[r²SCAN+rVV10 with HSE06 band edges] Ga₂GeTe (space group #122), Mg on the Ga site, growth conditions most conducive to defect formation: defect formation energy E^f for a mid-gap Fermi level = 1.12 eV
[r²SCAN+rVV10] Nb₂PdSe₆(201̄) (space group #12), outermost layer Se, subsurface 2 Se: work function φ = 5.35 eV
[r²SCAN+rVV10 with HSE06 band edges] CsCuS4 (space group P212121), interstitial H: transition level ε(+/0) measured from the VBM = 0.61 eV, donor ionization energy (+/0) = 2.24 eV, acceptor ionization energy (0/-) = 1.23 eV, transition level ε(0/-) measured down from the CBM = 1.62 eV
[r²SCAN] Sm₃Os(010) (space group #62), outermost layer Sm, subsurface SmOs: γ_surf = 0.92 J/m2
[HSE06] HgIn4P4S (space group R3m), O on P's site, site 3a at 0 0 0.05: transition level ε(+/0) measured from the VBM = 1.17 eV, donor ionization energy (+/0) = 0.00 eV
[DD-RSH-CAM] ordered Mg₀.₂₅Zn₀.₇₅Se (space group #121), Li on the Mg site (remark: further charges may be stable): transition level ε(+/-) measured from the VBM = 0.58 eV, transition level ε(+/-) measured down from the CBM = 2.80 eV
[r²SCAN+rVV10] Bi4Ge0.2Sn0.8Te7 (space group P-3m1), random alloy: mean nearest-neighbour Ge–Te distance = 3.03 Å, mean nearest-neighbour Sn–Te distance = 3.14 Å
[r²SCAN] NiRhCuZn (space group #216), copper–nickel anti-site defect pair, charge: 0: formation energy of a pair of neighbouring anti-site defects = -0.22 eV